First-principles data

We ran r²SCAN on diffusion of Ag along the Rh(111)–α-Al2O3(0001) coincidence boundary, Al2O3 being Al-terminated (3:1 lattice match, 30° rotation, strains of -2.2% and -2.2% in Al2O3) (remark: this method missed its lab check; an idealized interface; the cell's two interfaces act on each other across the thin layer) and found that its migration barrier of the pair of substitutional Ag and a vacancy on Rh sites (along [-101]) is 1.74 eV and its migration barrier of the pair of substitutional Ag and a vacancy on Rh sites (along [1-21]) is 1.74 eV. We ran HSE06-D3(BJ)//r2SCAN+rVV10 on the reaction Si-H* + Ti(OMe)4 → Si-Ti(OMe)3* + MeOH (ligand exchange on a hydrogen-ended surface) on H-terminated Si(100)-(2×1) with one H per dimer atom (simulation cell of area 1.18 nm²) (remark: its k-points omit Γ, so the gap may be too wide) and found that its lowest unoccupied level of the slab (after the step, with any gaseous product gone, relative to vacuum) is -2.69 eV. When polar o-Hf0.25Zr0.75O2 with 6.25% of the cations replaced by Y and 1.56% of the O sites left vacant as compensation (stress-free, one Zr23Hf7Y2O63 SQS, monodomain, 1 = long axis, 3 = polarization direction with fluorite as the nonpolar reference) is calculated with r²SCAN (remark: not checked against measurements), the elastic constant C11 is 345 GPa, the elastic constant C22 is 377 GPa, the elastic constant C33 is 376 GPa, the elastic constant C23 is 125 GPa, the elastic constant C13 is 106 GPa and the elastic constant C12 is 137 GPa. We ran r2SCAN + T-matrix and Boltzmann transport on Al on In's site in ZnInGaO4 in R3m (ordered model, neutral, 1e20 defects/cm³) (remark: this method missed its lab check; the real, disordered material conducts heat much less well) and found that its mean phonon-defect scattering rate from the force-constant change alone (1.5 THz) is 0.35 ns⁻¹. When a cluster of 3 Zn atoms on a single layer of 1T-PtSe2 (most stable flat-lying geometry) is calculated with r2SCAN+rVV10, the shortest Zn-Zn distance within the cluster is 2.41 Å, the shortest distance to a surface Se atom is 2.54 Å, the net Bader charge on the cluster is 0.89 e, the net Hirshfeld spin moment on the cluster is 0.0 μB and the adhesion energy against the free cluster frozen in this shape (positive if bound) is 1.80 eV. When the aqueous cleavage of the Si-O bond of Si(OH)2-O in the ring Si(OH)2O(SiH2O)3 (a cluster model of SiO2) by F⁻ with NH4⁺ (associative reaction path, 1 M etchant as a preformed complex, 3 added explicit waters) is calculated with r2SCAN-D4/SMD//B3LYP-D4 (remark: this method missed its lab check; the change with temperature is unreliable), the log10 of the Eyring rate per bond in s⁻¹ (80 °C, 1 mol/L of preassociated etchant) is 3.1. When the reaction Al(C2H5)(EtCp)* → Al(C2H5)* + (EtCp)* on Al/Ru-terminated RuAl(110) is calculated with optB88-vdW//rev-vdW-DF2 (remark: this method puts whole depositions too far uphill; an adsorbate's ring lies on the surface, and has nearly left its metal), the reaction energy (each species adsorbed separately) is -0.37 eV. We ran binary-encounter-Bethe (BEB) theory on G0W0 levels//ωB97X-D3(BJ) on gaseous WO2(OH) (name: hydroxodioxotungsten) (remark: not checked against measurements) and found that its total electron-impact ionization cross section at 70 eV is 9.55 Å², its total electron-impact ionization cross section at 100 eV is 9.69 Å², its total electron-impact ionization cross section at 200 eV is 8.24 Å², its total electron-impact ionization cross section at 500 eV is 5.12 Å² and its total electron-impact ionization cross section at 1000 eV is 3.18 Å². We ran r²SCAN on Cr migration by the vacancy mechanism in Ru2Al3 in I4/mmm (on Al's site, paired with a vacancy of Al) (remark: not checked against measurements; an upper bound; activation energies built on it missed their lab check) and found that its migration barrier (within the (001) plane) is 0.92 eV, its upper bound on the migration barrier (in all three dimensions) is 3.68 eV and its top of the highest hop in which the guest moves (above the lowest guest-vacancy pair) is 0.66 eV. We ran HSE06 on r2SCAN geometries on a Ga atom (bonded to 4 O; 3.06 Å from the defect) at an O vacancy (charge 0; the missing O was bonded to 2 Ga and 1 Zn; nearest metals Ga at 1.6 Å, Ga at 1.9 Å, Zn at 2.6 Å, Ga at 3.0 Å and Ga at 3.1 Å) in amorphous In-Ga-Zn oxide (In:Ga:Zn = 1:2:1) (remark: such values missed their lab check; a learned potential made the glass) and found that its quadrupole coupling C_Q of ⁷¹Ga is 9.1 MHz. We ran r²SCAN on an O atom (bonded to 3 In and 2 Ga at 2.00 to 2.59 Å) in amorphous In-Ga-O with In:Ga = 3:1 (non-defective cell, melt-quench realization 7) (remark: such values missed their lab check; a learned potential made the glass) and found that its quadrupole coupling C_Q of ¹⁷O is 2.30 MHz and its field-gradient asymmetry η is 0.74. When a single Y atom adsorbed on monolayer WS2 is calculated with transition-state theory on HSE06//r2SCAN+rVV10 (remark: the same calculation in r2SCAN+rVV10 missed its lab check on barriers; the prefactor is assumed, and may be tenfold off), the rate per path of hopping in the easiest direction (25 °C) is 3300 s⁻¹, the rate per path of hopping in the easiest direction (100 °C) is 300000 s⁻¹, the rate per path of hopping in the easiest direction (250 °C) is 5.6e+07 s⁻¹ and the rate per path of hopping in the easiest direction (400 °C) is 1.1e+09 s⁻¹. We ran G0W0@ωB97X-D3(BJ)//ωB97X-D3(BJ) on gaseous ScCl2(OtBu) (name: (tert-butoxo)dichloroscandium) (remark: not checked against measurements) and found that its binding energy of occupied level 13 (counted from the highest, with levels of like energy grouped) is 18.8 eV, its binding energy of occupied level 14 (counted from the highest, with levels of like energy grouped) is 22.9 eV, its binding energy of occupied level 15 (counted from the highest, with levels of like energy grouped) is 23.8 eV, its binding energy of occupied level 16 (counted from the highest, with levels of like energy grouped) is 25.1 eV, its binding energy of occupied level 17 (counted from the highest, with levels of like energy grouped) is 30.4 eV and its binding energy of occupied level 18 (counted from the highest, with levels of like energy grouped) is 39.8 eV. We ran transition-state theory on rev-vdW-DF2//r2SCAN+rVV10 on the reaction NMe2* → MeN=CH2* + H* (ligand's decomposition on a metal; following HNMe2 → NMe2* + H) on uncovered Co(0001) surface (surface supercell of 0.84 nm²) and found that its log10 of the rate constant of crossing the barrier in s⁻¹ (100 °C) is 4.8, its log10 of the rate constant of crossing the barrier in s⁻¹ (200 °C) is 6.6, its log10 of the rate constant of crossing the barrier in s⁻¹ (300 °C) is 7.7 and its log10 of the rate constant of crossing the barrier in s⁻¹ (400 °C) is 8.5. We ran transition-state theory on PBEsol with r2SCAN+rVV10's prefactor on a single Ti adatom on Mo(211) (remark: the same calculation in r2SCAN+rVV10 missed its lab check on barriers; the prefactor is assumed, and may be tenfold off) and found that its rate per path of exchange with a surface atom (25 °C) is 9.4e-11 s⁻¹, its rate per path of exchange with a surface atom (100 °C) is 3.1e-06 s⁻¹, its rate per path of exchange with a surface atom (250 °C) is 0.44 s⁻¹ and its rate per path of exchange with a surface atom (400 °C) is 320 s⁻¹. We ran G0W0 from r2SCAN + r2SCAN relaxation energies on a C_O center in alpha-niobium dioxide in I4_1/a, no. 88 (occupying 16f with 3 Nb neighbours at an average 2.04 Å) (remark: a lower state may be missing; a charge may not be stable; the carriers probably lie mostly on the host's atoms; not converged with the cell's size; not checked against measurements) and found that its transition level above valence band (-1/-2) is 0.82 eV. We ran r²SCAN on an O atom (bonded to 4 Zn; 3.02 Å from the defect) at interstitial H (charge -1; as a hydroxyl; nearest metals Zn at 2.3 Å, Zn at 2.4 Å, Zn at 2.7 Å, In at 2.7 Å and In at 3.0 Å) in amorphous In-Zn-O with In:Zn = 2:1 (remark: not checked against measurements; a learned potential made the glass; it may ionize in a larger cell; metals trap two of the electrons, and in HSE06 such forms are almost never as stable as charge +1; without the cell's charged background, about 0.2 eV higher per unit of positive charge; with the core hole its sign may differ) and found that its initial-state O 1s binding-energy shift (relative to its element's mean in the defect-free film) is 0.07 eV and its initial-state O 1s binding-energy shift (relative to the same atom without the defect) is 0.18 eV. We ran r²SCAN on the Mn_Ga–V_N center in alpha-gallium nitride (spin magnetic moments of 4 and 5 μB in charge states +1 and 0, respectively, metastable in charge state +1) and found that its mass-weighted displacement ΔQ between the charge states (+1/0) is 2.43 amu^½ Å and its largest displacement of an atom between the charge states (+1/0) is 0.26 Å. When the tin silicate model compound SiF3-OSn(OH)3 undergoing Si–O rupture through acidic hydrolysis with H3O⁺ in aqueous medium (1 M etchant, 3 more waters treated explicitly, associative channel) is calculated with ωB97M-V/SMD//B3LYP-D4 (remark: this method missed its lab check; includes the metal's uptake of water; the metal may hold too few waters; forms with a further bridge, which can be much lower, were left out), the Gibbs energy of the reactant complex relative to the separated reactants (25 °C) is -35.4 kJ/mol, the Gibbs energy of the first transition state relative to the separated reactants (Si-O forms and H transfer, 25 °C) is -7.1 kJ/mol, the Gibbs energy of the first intermediate relative to the separated reactants (adduct, 25 °C) is -22.6 kJ/mol, the Gibbs energy of the second intermediate relative to the separated reactants (adduct, 25 °C) is -21.7 kJ/mol, the Gibbs energy of the third transition state relative to the separated reactants (Si-O breaks, 25 °C) is -6.6 kJ/mol and the Gibbs energy of the product complex relative to the separated reactants (25 °C) is -18.3 kJ/mol. We ran binary-encounter-Bethe (BEB) theory on G0W0 levels//ωB97X-D3(BJ) on gaseous SiF3(NCO) (name: trifluoro(isocyanato)silane) (remark: this method missed its lab check) and found that its peak total electron-impact ionization cross section is 9.68 Å². When the reaction CHCCHCHC* → CCHCHC* + CH* on Al-terminated Ni2Al3(10-11) is calculated with RPBE//rev-vdW-DF2, the activation barrier from the adsorbed reactant is 1.43 eV. When CH3NH2(ads) → CH3(ads) + NH2(ads) on Pt(111) is calculated with rev-vdW-DF2 (remark: not checked against measurements), the reaction energy (each species adsorbed separately) is 0.41 eV. We ran r2SCAN molecular dynamics on a recoiling Se atom in WSe2 (2H polytype, bonded to 3 W, 150-atom cell at 0 K, at r2SCAN+rVV10's lattice, kicked along [-0.11 -0.89 1 -0.55], 104° from pointing at a bonded neighbour, on a line that passes 1.2 Å from the Se atom 4.9 Å ahead) (remark: not checked against measurements) and found that its energy stored in the relaxed damage (after a recoil of 11.9 eV) is 6.83 eV. We ran r2SCAN on PBEsol geometries on randomly placed F atoms on Si sites in TiSi2 in Fddd (11.9 per 100 lattice sites, or 18% of the Si sites) (remark: the lattice partly rebuilt itself on relaxing) and found that its density of states at the Fermi level is 0.44 states/(eV atom).